DFT results

TiCdCu2S4 in I-42m, tetragonal (-1% uniaxial strain along [100]) was studied in r2SCAN50, where its calculated minimum direct energy gap equals 4.815 eV.
Within rSCAN, cubic Laves phase Co2Ti (+3% biaxial strain in the (110) plane, other dimensions held) is found to have a D(E) averaged from about 0.2 eV below to about 0.2 eV above E_F of 1.451 states/eV per atom.
SbSeO in I4/mmm, tetragonal (on the lattice of BiSeO) was studied in r2SCAN (remark: without LO-TO splitting), where its top zone-centre optical mode equals 357 cm⁻¹.
CoCeGe3 in I4mm, tetragonal (+0.5% uniaxial strain along [100]) was studied in r2SCAN, where its lowest zone-centre optic mode frequency (negative when imaginary) equals 102.8 cm⁻¹.
Within r2SCAN, Al2PtIr in P4/mmm, tetragonal is found to have an E_form of -1.00 eV per atom.
Within r2SCAN, AlSrSi in P4/nmm, tetragonal is found to have a crystal density of 3.283 g/cm3, an average nearest-neighbor distance ⟨d_NN⟩ of 2.805 Å, a lattice parameter a of 4.273 Å, a length of lattice vector c of 7.907 Å and a Sr-site bond length averaged over the 9 nearest neighbours of 3.367 Å.
Within HSE06+D3(BJ), ZrOHI in R-3m, rhombohedral (at 2 GPa) is found to have a lowest zone-centre optic mode frequency (negative when imaginary) of 66.13 cm⁻¹.
Ga4TeS3 in P3m1, trigonal was studied in PBEsol+D3(BJ), where its bulk modulus equals 39 GPa.
Within r2SCAN, Cs2Te in Fm-3m, cubic is found to have a lowest zone-centre optic mode frequency (negative when imaginary) of 52.85 cm⁻¹.
Within r2SCAN, Al5C3N in P63mc (+1.5% biaxial strain in the (10-10) plane) is found to have an E_strained − E_unstrained of 5.979 meV atom⁻¹ and a direction-averaged in-plane stress σ_ip (positive for tension) of 5.539 GPa.
Within PBEsol, Pb3GeS3Se in Pmmm, orthorhombic (remark: without LO-TO splitting) is found to have a top zone-centre optical mode of 204 cm⁻¹.
MgCaSrN6C6O6 in R3, rhombohedral was studied in vdW-DF2, where its average volume per atom equals 10.9 A^3/atom.
AuKRbAs in P2_1/m, monoclinic was studied in r2SCAN+D3(BJ)-ATM (remark: without LO-TO splitting), where its top zone-centre optical mode equals 211 cm⁻¹.
Al3CuNi2 in P-3m1, trigonal (on the lattice of Pd2CuAl3) was studied in r2SCAN (remark: without LO-TO splitting), where its top zone-centre optical mode equals 271 cm⁻¹.
Within vdW-DF-cx, Al5PSb4 in I-4, tetragonal is found to have an E_form of -0.23 eV per atom.
HfSc2Te4 in Cmmm, orthorhombic (+2% biaxial strain in the (001) plane) was studied in WC, where its D(E) averaged from about 0.2 eV below to about 0.2 eV above E_F equals 0.642 states/eV per atom.
AuK4Cl3 in Pm-3m, cubic was studied in r2SCAN, where its E_form equals -1.71 eV per atom.
Within PBEsol, NiNbGe in P6_3mc, hexagonal is found to have a D(E) averaged from about 0.2 eV below to about 0.2 eV above E_F of 0.623 states/eV per atom, a G_Hill of 90.08 GPa, a Young's modulus E in the Hill approximation of 232.3 GPa, an elastic stiffness c11 of 324.1 GPa, an elastic stiffness c12 of 137.2 GPa and an elastic stiffness c13 of 122.2 GPa.
Within r2SCAN, CsC2O2 in C2/m (-2.4% uniaxial strain along [010]) (remark: without LO-TO splitting) is found to have a top zone-centre optical mode of 1791 cm⁻¹.
InPdTi4C2 in P-6m2, hexagonal was studied in PBEsol, where its electron-phonon resistivity at 300 K equals 51.2 micro-ohm cm.
Within PET-MAD-S 1.6+D3(BJ) (machine-learned potential), ZnSb2S in R3m is found to have an average volume per atom of 26.9 A^3/atom.
Pt2FeCo in I-4m2, tetragonal was studied in TM (remark: not the ground state), where its E_form equals -0.06 eV per atom.
IrPt in Pmmn, orthorhombic was studied in rev-vdW-DF2, where its calculated band gap E_g equals 0.00 eV.
GaKSi in P6_3/mmc, hexagonal was studied in rSCAN, where its calculated band gap E_g equals 0.44 eV.
GaNa2F5 in P4/mmm, tetragonal was studied in PBEsol, where its electron effective mass m* equals 0.58 m_0.
Within r2SCAN, AgLa2NaTe4 in P2/m, monoclinic (remark: without LO-TO splitting) is found to have a top zone-centre optical mode of 162 cm⁻¹.
wurtzite MgSe in P63mc (-1% biaxial strain in the (0001) plane) was studied in PBEsol+D3(BJ), where its average volume per atom equals 25.1 A^3/atom.
Within HSE12, Sn2S in P6_3/mmc, hexagonal is found to have a lowest zone-centre optic mode frequency (negative when imaginary) of -39.94 cm⁻¹.
Within PBEsol, Na3AsS4 in Pmn2_1, orthorhombic is found to have an average volume per atom of 26.9 A^3/atom.
In3Ag4Sn in P-6m2, hexagonal was studied in HSE06, where its calculated band gap E_g equals 0.00 eV.
Within LDA, Pb2SSe in I41/amd (at 3 GPa) is found to have a lowest zone-centre optic mode frequency (negative when imaginary) of 38.99 cm⁻¹.
Within PBEsol, Co3Ag2Al in C2/m is found to have a lattice parameter a of 8.790 Å, a lattice constant b of 2.736 Å, a length of lattice vector c of 7.129 Å, a crystal density of 8.819 g/cm3, an average nearest-neighbor distance ⟨d_NN⟩ of 2.505 Å and a cell angle beta (conventional cell) of 112.9 degrees.